DFT (r2SCAN) predicts that ordered Hf0.25Zr0.25Ti0.5Mn2 [Cm] has a max. atomic moment of 3.11 μB, a magnetic polarization J of 0.52 T and an abs(P(EF)) of 25 %.

DFT (r2SCAN) predicts that ScTi3Co3Pd9 [R-3m] has a density ρ of 9.59 g/cm³, a formation energy with respect to competing phases of 60 meV per atom, a crystal binding energy relative to isolated atoms of 4.87 eV/atom and a DOS at EF of 0.35 per eV per atom.

DFT (r2SCAN) gives (NO2)2Zr4(NO3)(PO4)2(OH)F10 [P1] a density ρ of 2.45 g/cm³, a formation energy with respect to competing phases of 80 meV per atom and a crystal binding energy relative to isolated atoms of 5.17 eV/atom.

DFT (r2SCAN) gives ordered Sc0.2Ga0.8N [R3m] a density ρ of 5.79 g/cm³, a formation energy with respect to competing phases of 222 meV per atom and a crystal binding energy relative to isolated atoms of 4.67 eV/atom.

r2SCAN+rVV10 gives Cu3Ga2P4 [Pm] a formation energy of -0.10 eV/atom.

DFT (r2SCAN) predicts that ScMgNi5 [R3m] (remark: the magnetic order is undecided) has a max. atomic moment of 0.51 μB, a magnetic polarization J of 0.11 T and an abs(P(EF)) of 23 %.

r2SCAN+DMFT at 600 K with a fixed double counting, paramagnetic predicts that Fe5Pt2 [R-3m] (double counting: fixed, bands: r2scan, kelvin: 600) has a DMFT spectral gap in the paramagnetic state of 0.0 eV, a largest long-lived local moment along one axis in paramagnetic DMFT of 2.50 μB and a largest unscreened (instantaneous) local moment along one axis within DMFT of 2.74 μB.

r2SCAN+rVV10 predicts that Ti2VTeSe4 [P-1] has a max. atomic moment of 2.13 μB, a magnetic polarization J of 0.00 T, an abs(P(EF)) of 0.00 % and a ferromagnetic stabilization energy relative to the lowest competing magnetic order of -17 meV per magnetic atom.